First-principles data

Bi at the Σ17 (530)[001] symmetric tilt grain boundary in bcc Mo (one solute atom per 0.87 nm²) was studied in r2SCAN (remark: only its sign was checked against measurements), where its Rice-Wang embrittlement energy per solute atom, signed negative for embrittlers and positive for cohesion enhancers, solute not redistributed after cleavage equals -2.29 eV and its change in work of separation per unit area (solute left in its as-cleaved position) equals -0.42 J/m2.
Within r2SCAN, S impurity at the Sigma 3 (112) symmetric tilt boundary about [1-10] in bcc W (0.74 nm² per solute atom) (remark: only its sign was checked against measurements) is found to have a solute-induced change in the work of separation per solute atom in the Rice-Wang model, lowest-energy site on either fracture surface (negative = embrittling) of -4.89 eV and a work of separation with solute minus that without, per area (solute at the most stable site of either fracture surface) of -1.06 J/m2.
interstitial F at the metastable form of the coincidence interface of Al3Sc(111) with N-terminated wurtzite AlN(000-1) (interfacial solute density of one atom per 1.16 nm², 4:13 surface cells in coincidence at 13.9°, AlN side strained by 3.2% and 3.2%) was studied in PBEsol (remark: the same calculation in r2SCAN missed its lab check; an idealized interface, with no sites tried inside the AlN; the clean interface may be only metastable; the conductor would break within itself first; the fracture surfaces are metastable; includes a transfer of charge that parted faces wouldn't have), where its Rice-Wang change in work of separation per solute atom, solute on the AlN fracture surface (negative if embrittling) equals 1.83 eV.